First-principles data

crystal & symmetry & case & theory & remark & result \\
\hline
HfSeTe & P3m1 & - & LDA (VWN) & - & near-Fermi-level density of states (DOS, window half-width ≈ 0.2 eV) 0.205 states/eV per atom; average band velocity magnitude at E_F 3.508 10⁵ m/s \\
PtZnGe₄N₄ & P4₂/mcm & - & r2SCAN meta-GGA & doubtful & electron band mass 0.36 mₑ \\
NaLaTe2 & R-3m & - & HSE06 hybrid DFT & doubtful: it includes the strain energy of another functional's geometry & formation energy from the elements -1.62 eV/atom \\
NaSc₂BiO₆ & R3 & under an applied pressure of 4 GPa & optPBE-vdW & - & calculated smallest direct gap 1.667 eV \\
Au₂Pd₂SnSb & R3m & using the Au₂In₂SnSb cell parameters & SG4 & - & calculated band gap 0.00 eV \\
Ag₃Cu & Pm3̄m & - & HSE06 hybrid DFT & - & mean atomic volume 16.4 Å^3/atom \\
Li₂HfZn₂In & I4/mmm & - & DFT (PBEsol) & - & transverse wave speed c_T in a polycrystalline solid 2.313 km/s; Debye temperature (elastic) 300.4 K \\
TaIrSi & F4̄3m & - & r2SCAN meta-GGA & - & electron band mass 0.27 mₑ \\
BaLa₂Hg₃ & P4/mmm & using the CaLa₂Hg₃ cell parameters & PET-OMAD-S (machine-learned potential) & without LO-TO splitting & ω_max(Γ) 107 cm⁻¹ \\
MgLaGa₂ & P4/mmm & - & MACE-MPA-0 (machine-learned potential) & - & frequency of the lowest Γ-point optical mode (negative values denote imaginary frequencies) 45.14 cm⁻¹ \\
SrGaP & P4/nmm & - & DFT-LDA & - & near-Fermi-level density of states (DOS, window half-width ≈ 0.2 eV) 0.240 states/eV per atom \\
Sc₂Co₂MnCuGe₄ & C222 & - & DFT (PBEsol) & without LO-TO splitting & ω_max(Γ) 336 cm⁻¹ \\
MgYScCo2 & I-4m2 & - & HSE06 hybrid DFT & - & frequency of the lowest Γ-point optical mode (negative values denote imaginary frequencies) 57.23 cm⁻¹ \\
Zr₄NiGe & I422 & - & DFT (PBEsol) & - & mean atomic volume 18.6 Å^3/atom \\
ScAl2N3 & I-4m2 & at 5 GPa & DD-r²SCANH & - & calculated smallest direct gap 4.170 eV \\
In₄PSb₃ & R3m & -3% biaxial strain parallel to (0001) & r2SCAN meta-GGA & - & frequency of the lowest Γ-point optical mode (negative values denote imaginary frequencies) 28.68 cm⁻¹ \\
KSrSb & F4̄3m & - & HSE06 hybrid DFT & - & calculated band gap 1.93 eV \\
GaSnSe₃ & P3̄1m & +0.75% biaxial strain parallel to (0001) & r²SCAN+D3(BJ) & - & strain-induced change in total energy 1.291 meV per atom; mean in-plane stress (negative in compression) 1.028 GPa \\
K₃GeSe₃ & C2/m & - & GW (G0W0 from r²SCAN) & - & calculated smallest direct gap 3.783 eV \\
Te₂Se & R3m & +2.4% biaxial strain parallel to (0001) & r²SCAN+D3(BJ) & without LO-TO splitting & ω_max(Γ) 192 cm⁻¹ \\
Ca5As5P3 & Cm & - & r2SCAN meta-GGA & - & static dielectric constant κ 16.8 \\
B₂AsP & Cm & - & r2SCAN meta-GGA & - & mean P–neighbor distance (4 nearest neighbors) 1.984 angstrom; mean As–neighbor distance (4 nearest neighbors) 2.051 angstrom \\
ZnAt₂ & P4₂/nmc & - & HSE06+D3 & - & calculated band gap 2.25 eV \\
RbNaO & F-43m & - & DFT-LDA & without LO-TO splitting & ω_max(Γ) 248 cm⁻¹ \\
Ba₂CoGa & R3m & - & WC & - & calculated band gap 0.00 eV \\
CaSn₂ & Cmcm & - & DFT (PBEsol) & - & mean atomic volume 26.5 Å^3/atom \\
Ba₄P₂ClBr & P2/m & - & DSH & - & calculated band gap 2.51 eV \\
NbMoCN & R3m & at 10 GPa & PET-OMAD-S (machine-learned potential) & - & mean atomic volume 10.2 Å^3/atom \\
anti-CdI2-type Ti₂O & P3̄m1 & - & HSE06 hybrid DFT & - & near-Fermi-level density of states (DOS, window half-width ≈ 0.2 eV) 0.243 states/eV per atom; average band velocity magnitude at E_F 5.414 10⁵ m/s \\
FeSi & Pm3̄m & under an applied pressure of 3 GPa & AM05 & - & near-Fermi-level density of states (DOS, window half-width ≈ 0.2 eV) 0.355 states/eV per atom; average band velocity magnitude at E_F 1.902 10⁵ m/s \\
InSb₃Se₂Te₄ & R3m & - & r²SCAN+D3(BJ) & - & formation energy from the elements -0.26 eV/atom \\
CaBi₂S₄ & R3̄m & - & r²SCAN+rVV10 & - & frequency of the lowest Γ-point optical mode (negative values denote imaginary frequencies) 31.42 cm⁻¹ \\